First-principles data

Calculations on AlLiYLa (space group P4mm, no. 99) with HSE yield a DOS near E_F (about ±0.2 eV) of 0.397 states/eV per atom and an average Fermi velocity of 3.745 10⁵ m/s.
Calculations on CuAuBa2As2 (space group P-6m2, no. 187) (under an applied pressure of 2 GPa) with OFR2 yield a DOS near E_F (about ±0.2 eV) of 0.095 states/eV per atom.
Calculations on LaIBr (space group P21/m, no. 11) with vdW-DF-C09 yield a DOS near E_F (about ±0.2 eV) of 0.651 states/eV per atom.
Calculations on Al4Au3La2Ge (space group P-4m2, no. 115) (uniaxial strain ε = -3% along [100]) with GGA-PBEsol yield a DOS near E_F (about ±0.2 eV) of 0.383 states/eV per atom, a strain energy of 5.460 meV per atom and a stress along the uniaxial loading direction (positive for tension) of -3.109 GPa.
Calculations on FeAl4 (space group I4/m) with BLYP yield a DOS near E_F (about ±0.2 eV) of 0.521 states/eV per atom.
With SCAN+rVV10, we obtain for YPd5Al4 (space group P4/mmm) (+1.5% uniaxial strain along [100], other dimensions held) (remark: doubtful) a DOS near E_F (about ±0.2 eV) of 0.368 states/eV per atom.
Calculations on NiPt6Fe (space group P4/mmm, no. 123) with SCAN+rVV10 yield a DOS near E_F (about ±0.2 eV) of 0.809 states/eV per atom and a largest local spin magnetic moment μ_spin of 3.497 μB.
Calculations on La2W2C3 (space group C2/m) with optPBE-vdW yield a DOS near E_F (about ±0.2 eV) of 0.397 states/eV per atom.
With AM05, we obtain for Pt2Ta (space group Immm, no. 71) a DOS near E_F (about ±0.2 eV) of 0.527 states/eV per atom and an average Fermi velocity of 6.004 10⁵ m/s.
Calculations on V2HfN (space group P4/nmm, no. 129) with r2SCAN-L yield a DOS near E_F (about ±0.2 eV) of 0.910 states/eV per atom.
Calculations on Nb2PtTe6 (space group C2/m, no. 12) with r2SCAN+D3(BJ) (remark: doubtful: the k-mesh, or the interpolation on it, may be too coarse) yield a DOS near E_F (about ±0.2 eV) of 0.497 states/eV per atom.
With WC, we obtain for Ni2Mo2W (space group I4mm, no. 107) (uniaxial strain ε = -2.4% along [001]) a DOS near E_F (about ±0.2 eV) of 0.346 states/eV per atom.
With MS-B86bl, we obtain for AlGa3PSb3 (space group R3m, no. 160) a DOS near E_F (about ±0.2 eV) of 0.035 states/eV per atom.
Calculations on UCoAs2 (space group P4/nmm) with GGA-PBEsol yield a DOS near E_F (about ±0.2 eV) of 1.549 states/eV per atom, a spin polarization near the Fermi level of 54.46 % and a largest local spin magnetic moment μ_spin of 1.018 μB.
Calculations on CrTa7 (space group R-3m, no. 166) with GGA-PBEsol yield a DOS near E_F (about ±0.2 eV) of 1.220 states/eV per atom.
Calculations on AlCu4Ni2 (space group C2/m, no. 12) with r²SCAN yield a DOS near E_F (about ±0.2 eV) of 0.459 states/eV per atom.
With TPSS, we obtain for RuKRb2F6 (space group Fm-3m, no. 225) (remark: doubtful: the average over energy may be far from the value at the Fermi level itself, and can even change the other way) a DOS near E_F (about ±0.2 eV) of 0.815 states/eV per atom.
With GGA-PBEsol, we obtain for Sc2N (space group P63mc) a DOS near E_F (about ±0.2 eV) of 0.811 states/eV per atom.
With GGA-PBEsol, we obtain for NiCuAl2 (space group Imm2) a DOS near E_F (about ±0.2 eV) of 0.383 states/eV per atom and an average Fermi velocity of 6.685 10⁵ m/s.
Calculations on ZnPt3La2Sb4 (space group P-4m2, no. 115) with SOGGA yield a DOS near E_F (about ±0.2 eV) of 0.258 states/eV per atom.
Calculations on TlHgBr3 (space group Pm-3m) with LAK yield a DOS near E_F (about ±0.2 eV) of 0.135 states/eV per atom.
With rSCAN, we obtain for SnSi4C (space group Imm2, no. 44) ((001) biaxial strain, ε = -3.6%) a DOS near E_F (about ±0.2 eV) of 0.205 states/eV per atom.
With revTPSS, we obtain for Bi3Ga3Au4 (space group P3m1, no. 156) a DOS near E_F (about ±0.2 eV) of 0.420 states/eV per atom.
Calculations on Cu5Pt3 (space group Cmmm, no. 65) with r2SCAN+SOC yield a DOS near E_F (about ±0.2 eV) of 0.554 states/eV per atom.